crystal	symmetry	theory	remark	enthalpy of formation [eV atom⁻¹]
LaYLiAl	P4mm, #99	HSE06	doubtful: it includes the strain energy of another functional's geometry	-0.25
Rb2CdPb	Cmcm	PBEsol	-	-0.15
ordered Rb₁.₅Na₀.₅AgBi	Pm, #6	PET-OMat-S (machine-learned potential)	-	-0.28
Sc₆CSb	R3̄, #148	r²SCAN	-	-0.50
Cs₂ReF₆	P3̄m1, #164	LDA	doubtful: it includes the strain energy of another functional's geometry	-2.66
TaVSi3C5	Cm	SevenNet-l3i5 (machine-learned potential)	-	-0.03
TiNb₅Si₃	R3, #146	HSE06	doubtful: it includes the strain energy of another functional's geometry	-0.15
LiSiNO	Pmmn, #59	PBEsol	-	-1.80